Computed values

An As_Si center in beta-N4Si3 (P63/m, hexagonal) was studied in r2SCAN, where its nearest-neighbour As–N distance, charge state -1 equals 1.86 Å, its magnitude of the As displacement from its lattice site for defect charge -1 equals 1.51 Å, its nearest-neighbour As–N distance, charge state -3 equals 1.93 Å and its magnitude of the As displacement from its lattice site for defect charge -3 equals 1.86 Å.

An As_i center in ordered Ga0.125Al0.875N (Cm, monoclinic) (alloy with ordered site occupancies) was studied in DD-RSH-CAM (remark: this charge state isn't settled), where its nearest-neighbour As–N distance, charge state +5 equals 1.76 Å, its nearest-neighbour As–N distance, charge state +3 equals 1.86 Å, its nearest-neighbour As–N distance, charge state 0 equals 1.76 Å and its nearest-neighbour As–N distance, charge state -1 equals 1.84 Å.

An As_Si center in CN4Si2 (Aea2, orthorhombic) was studied in r2SCAN (remark: this charge state isn't settled), where its nearest-neighbour As–N distance, charge state -3 equals 1.92 Å and its magnitude of the As displacement from its lattice site for defect charge -3 equals 1.10 Å.